Sb2SeTe2, 2D form, uniaxial ε = +1.5% along the shortest lattice translation / r²SCAN / mean distance to the nearest neighbour 2.948 Å / height between the outermost atoms 7.213 Å / shortest distance from Sb to its first shell of neighbours 2.797 Å / longest distance from Sb to its first shell of neighbours 3.186 Å / transverse strain in the plane -0.467 %
Hf3ZrO8 [P-42m] / GGA-PBE / volume 11.4 Å³/atom
B3AlP3As [P3m1] / PET-MAD-S 1.6 (machine-learned potential) (remark: without LO-TO splitting) / highest zone-center phonon 749 cm-1
Ge3Si8C [Cm], -3% uniaxial strain along [100] / LDA+SOC / density of states within about 0.4 eV of the Fermi level 0.089 states/eV per atom
Sc2GaN3 [I4/mmm] / WC / volume 10.8 Å³/atom
Hf2Zr3O10 [R-3m], (0001) biaxial strain, ε = +3% / RPBE / electron effective mass 0.92 m_e
WMoO6 [P4mm], -2.4% biaxial strain in the (001) plane / GGA-PBEsol (remark: doubtful) / lattice constant c 4.081 Å / shortest distance from Mo to its first shell of neighbours 1.707 Å / strain normal to the (001) plane 2.976 %
Al2SeS, 2D form / HSE06@PBE / computed smallest direct gap 3.452 eV
HgCdSTe [R3m], pressure: 2 GPa / GGA-PBEsol / change in volume -3.666 %
Ga2Al4NAs5 [P3m1] / GGA-PBE / formation energy -0.40 eV/atom
Li2CoOF2 [P4/nmm] / PBE+U / largest spin moment on one atom 2.730 μB
Ga2BN3 [R3] / PET-MAD-S 1.6 (machine-learned potential) (remark: without LO-TO splitting) / highest zone-center phonon 949 cm-1